First-principles data

Neutral Rh on the Nb site in Nb1 Pt1 Rh2 (P4/mmm, tetragonal) (32-atom supercell, referenced to the pure elements) was studied in DFT-PBEsol, where its defect formation enthalpy ΔHf equals 2.9 eV.
GeSi2N4 (P21/m) was studied in GW (G0W0 from r²SCAN), where its calculated largest gap near EF equals 5.775 eV and its calculated gap between the highest occupied and lowest unoccupied levels equals 5.775 eV.
K substituting for Rb in RbBi2 (Fd-3m) (25% K) was studied in WC (remark: doubtful: the k-mesh, or the interpolation on it, may be too coarse), where its electronic DOS in a window of about ±0.4 eV centered on the Fermi energy equals 0.542 states/eV per atom.
A neutral vacancy on the La sublattice in La1 Zn4 (Cmcm, orthorhombic) (Zn-rich case, periodic cell with 30 atoms) was studied in BEEF-vdW (remark: doubtful: it includes the strain energy of another functional's geometry), where its defect formation enthalpy ΔHf equals 1.6 eV.
Within TASK, a (100) slab of In1 Sc1 Zr1 (thickness ≈ 8 Å, Pb substituted for the outermost In) (remark: doubtful) is found to have an electronic DOS in a window of about ±0.2 eV centered on the Fermi energy of 0.847 states/eV per atom.
Pt1 Se3 Ta1 Te1 (Cm, monoclinic) was studied in MS0 (remark: doubtful: it includes the strain energy of another functional's geometry), where its formation energy per atom equals -0.4 eV atom⁻¹.
The (010) face of double perovskite Sr₂ScSbO₆ (P2₁/c, monoclinic) (5.7 Å thick film) was studied in DFT-PBEsol, where its IP equals 5.0 eV.
Al-site In in Al2 B1 Rh6 (Fm3̄m, cubic) (on 1 of 8 sublattice sites) was studied in DFT-HSE06, where its electronic DOS in a window of about ±0.4 eV centered on the Fermi energy equals 0.471 states/eV per atom.
Ge1 Ru4 Si3 (P4/mmm, tetragonal) was studied in DFT-PBEsol, where its atomic volume equals 13 Å³ per atom.
Within mBEEF, Nb-site Ce in rock-salt NbC (Fm3̄m, cubic) (on 1 of 16 sublattice sites) is found to have an electronic DOS in a window of about ±0.4 eV centered on the Fermi energy of 0.360 states/eV per atom.
Within DFT-r2SCAN, a neutral vacancy on the Al sublattice (site 2 of 7) in Al7 As6 Sb1 (R3m, rhombohedral) (periodic cell with 42 atoms) is found to have a mean radial shift ⟨Δr⟩ of the defect's first neighbours (negative if inward) of -0.502 Å and a largest displacement magnitude among host-lattice atoms of 2.052 Å.
Within DFT-r2SCAN, the (100) surface of TiGeO4 (C2/m) (4.7 Å film) is found to have a surface energy γ of 1.4 J m-2.
Neutral Au on the Sc site (14-fold site) in Ag2 Au1 In1 Sc4 (R3̄m, rhombohedral) (32-atom supercell, referenced to the pure elements) was studied in PET-MAD-S 1.6 (machine-learned potential), where its defect formation enthalpy ΔHf equals 0.4 eV.
Te-site Bi (next to 3 Hg and 1 Zn) in Hg1 Te2 Zn1 (Pmn2₁, orthorhombic) (on 1 of 16 sublattice sites) was studied in DFT-HSE06, where its calculated largest gap near EF equals 0.541 eV and its calculated gap between the highest occupied and lowest unoccupied levels equals 0.000 eV.
C7 Hf4 Nb2 Ta1 (Cm, monoclinic) was studied in DFT-PBEsol, where its atomic volume equals 12 Å³ per atom.
Within r²SCAN+SOC, As2 Ca1 Cu2 F2 Pb1 (Imma, orthorhombic) is found to have an electronic DOS in a window of about ±0.4 eV centered on the Fermi energy of 0.373 states/eV per atom.
Within TASK, Hf-site Zr in Al1 Hf1 Pt1 (P6̄2c, hexagonal) (on 1 of 12 sublattice sites) is found to have an electronic DOS in a window of about ±0.4 eV centered on the Fermi energy of 0.320 states/eV per atom.
Within DFT-r2SCAN, Bi substituting for Ta (site 2 of 2) in Ta2WMoN4 (P2/m) (1 in 8) is found to have a substitutional energy of 7.2 eV.
Neutral Se on the Te site (site 2 of 2) in Pt5 S5 Se3 Te2 (P3m1, trigonal) (periodic cell with 45 atoms) was studied in r²SCAN+D3(BJ), where its electronic DOS in a window of about ±0.4 eV centered on the Fermi energy equals 0.243 states/eV per atom.
Within DFT-HSE06, the (101̄0) face of Ga1 Hf2 N1 (P6₃/mmc, hexagonal) (13.8 Å thick film) (remark: doubtful: it includes the strain energy of another functional's geometry) is found to have a surface energy γ of 2.5 J m-2.
Within LMBJ, a neutral vacancy on the Li sublattice in Li1 Na1 Rb2 Te2 (P4̄m2, tetragonal) (periodic cell with 24 atoms) is found to have a total spin magnetic moment of the cell of 1 μB and a largest atomic spin magnetic moment of 0.134 μB.
Within HSE12, Rb2ZrCl4Br2 (I4/m) (remark: doubtful) is found to have a reciprocal of the direction-averaged inverse hole effective mass of 2.155 m0.
The (100) face of Ir4 Ru5 (I4/mmm, tetragonal) (16.1 Å thick film) was studied in DFT-r2SCAN, where its electronic DOS in a window of about ±0.2 eV centered on the Fermi energy equals 1.077 states/eV per atom.
Within DFT-HSE06, the (110) face of Co2 Fe1 Ni2 Pt5 (P4/mmm, tetragonal) (3.8 Å thick film) (remark: doubtful: the cells may be in different spin or electronic states, so their differences needn't come from the stated change) is found to have an electronic DOS in a window of about ±0.2 eV centered on the Fermi energy of 0.335 states/eV per atom, a near-EF spin polarization of -25.27 % and a largest atomic spin magnetic moment of 3.575 μB.
Within DFT-r2SCAN, Cd3 Te5 Zn2 (Cm, monoclinic) is found to have an electron effective mass of 0.10 m0.
Within DFT-r2SCAN, O-site Se in B3 ZnO (on 1 of 16 sublattice sites) is found to have a calculated largest gap near EF of 1.023 eV and a calculated gap between the highest occupied and lowest unoccupied levels of 1.023 eV. When undoped ZnO (zinc blende, F-43m) is measured, the band gap is 3.27 eV.
Within DFT-r2SCAN, a neutral Cu interstitial in antifluorite Mg₂Ge (Fm3̄m, cubic) (periodic cell with 24 atoms) is found to have a largest displacement magnitude among host-lattice atoms of 0.017 Å.
A neutral vacancy on the Ag sublattice in Ag1 Al1 Ba1 H6 (F4̄3m, cubic) (periodic cell with 36 atoms) was studied in DFT-r2SCAN, where its electronic DOS in a window of about ±0.4 eV centered on the Fermi energy equals 0.097 states/eV per atom.
Cu14InGa (P4/mmm) was studied in DFT-PBEsol, where its electronic DOS in a window of about ±0.4 eV centered on the Fermi energy equals 0.298 states/eV per atom.
A neutral V vacancy in Ti2VC2 (C2/m) (30-atom cell, from the pure elements) was studied in PET-OMat-S (machine-learned potential), where its defect formation enthalpy ΔHf equals 3.6 eV.
Cl substituting for Se (4-fold site) in W4AlSe8 (F-43m) (1 in 16) was studied in DFT-r2SCAN (remark: doubtful: the cell's symmetry or starting geometry may have kept it from a lower structure), where its substitutional energy equals -0.1 eV.
P substituting for As (next to 2 Si) in Ba3Si2As4 (C2/c) (1 in 16) was studied in DFT-HSE06, where its lattice parameter a equals 9.593 Å, its length of lattice vector b equals 17.53 Å, its cell parameter along the c axis equals 7.756 Å, its average bond length at the dopant site (2 nearest neighbors) equals 2.305 Å and its relative change in mean atomic volume equals -0.382 %.